Simulation summary

When orthorhombic GdMnFeO₅ in #55 is calculated with r2SCAN, the largest atom-resolved magnetic moment is 6.86 μ_B, the spontaneous magnetization is 0.65 T and the E(lowest non-FM order) − E(FM) is -53 meV per magnetic atom.
When Mg(VO)2(PO4)2 in P21/c is calculated with r2SCAN+U, the largest atom-resolved magnetic moment is 0.73 μ_B, the spontaneous magnetization is 0.00 T and the E(lowest non-FM order) − E(FM) is -2 meV per magnetic atom.
We ran r2SCAN+U on Ni3MoO6 in R3 and found that its largest atom-resolved magnetic moment is 1.65 μ_B, its spontaneous magnetization is 0.00 T and its E(lowest non-FM order) − E(FM) is -8 meV per magnetic atom.
We ran r2SCAN+U on RbMnHfF7 in Cmcm (remark: the magnetic order is undecided) and found that its largest atom-resolved magnetic moment is 4.31 μ_B, its spontaneous magnetization is 0.00 T and its E(lowest non-FM order) − E(FM) is 0.0 meV per magnetic atom.
We ran r2SCANh on corundum-type Ti₂O₃ and found that its largest atom-resolved magnetic moment is 0.48 μ_B and its spontaneous magnetization is 0.00 T.
When hexagonal HfTa₃N₄ in #187 is calculated with r2SCAN (remark: the magnetic order is undecided), the largest atom-resolved magnetic moment is 0.02 μ_B, the spontaneous magnetization is 0.04 T, the spin polarization ratio at the Fermi energy (absolute value) is 0.00 % and the E(lowest non-FM order) − E(FM) is 0.0 meV per magnetic atom.
When cubic Ac₃Sb₂S₂ in #199 is calculated with r2SCAN (remark: the magnetic order is undecided), the largest atom-resolved magnetic moment is 0.07 μ_B, the spontaneous magnetization is 0.02 T, the spin polarization ratio at the Fermi energy (absolute value) is 6 % and the E(lowest non-FM order) − E(FM) is 1 meV per magnetic atom.
When monoclinic Cs₃MoO₄ in #11 is calculated with r2SCAN+U, the largest atom-resolved magnetic moment is 0.41 μ_B, the spontaneous magnetization is 0.00 T and the E(lowest non-FM order) − E(FM) is -1 meV per magnetic atom.
When cubic BaSrMgIrO₆ in #216 is calculated with r2SCAN, the largest atom-resolved magnetic moment is 1.10 μ_B, the spontaneous magnetization is 0.00 T and the E(lowest non-FM order) − E(FM) is -78 meV per magnetic atom.
When tetragonal Li₃Mn₃Ge₂ in #115 is calculated with r2SCAN, the largest atom-resolved magnetic moment is 3.90 μ_B, the spontaneous magnetization is 0.00 T, the spin polarization ratio at the Fermi energy (absolute value) is 0.00 % and the E(lowest non-FM order) − E(FM) is -124 meV per magnetic atom.
When rhombohedral SrNi₆Al₆TiO₁₈ in #148 is calculated with r2SCAN+U, the largest atom-resolved magnetic moment is 1.65 μ_B, the spontaneous magnetization is 0.00 T and the E(lowest non-FM order) − E(FM) is -40.7 meV per magnetic atom.
When cubic Hf₃Mo in #225 is calculated with r2SCAN, the largest atom-resolved magnetic moment is 0.43 μ_B, the spontaneous magnetization is 0.14 T and the spin polarization ratio at the Fermi energy (absolute value) is 15 %.
We ran r2SCAN on triclinic Li₇Nb₈O₂₄ in #1 (remark: the magnetic order is undecided) and found that its largest atom-resolved magnetic moment is 0.72 μ_B, its spontaneous magnetization is 0.03 T and its E(lowest non-FM order) − E(FM) is 0.0 meV per magnetic atom.
When monoclinic TiNbVO₆ in #7 is calculated with r2SCAN (remark: the magnetic order is undecided), the largest atom-resolved magnetic moment is 1.44 μ_B, the spontaneous magnetization is 0.24 T and the E(lowest non-FM order) − E(FM) is -1 meV per magnetic atom.
We ran r2SCAN on Eu2Cu3Ag6In8 in R-3m (remark: the magnetic order is undecided) and found that its largest atom-resolved magnetic moment is 6.89 μ_B, its spontaneous magnetization is 0.00 T, its spin polarization ratio at the Fermi energy (absolute value) is 0.00 % and its E(lowest non-FM order) − E(FM) is -3 meV per magnetic atom.
We ran r2SCAN on orthorhombic Mn₂CoB₂ in #65 and found that its largest atom-resolved magnetic moment is 2.71 μ_B, its spontaneous magnetization is 1.76 T, its spin polarization ratio at the Fermi energy (absolute value) is 53 % and its E(lowest non-FM order) − E(FM) is 52 meV per magnetic atom.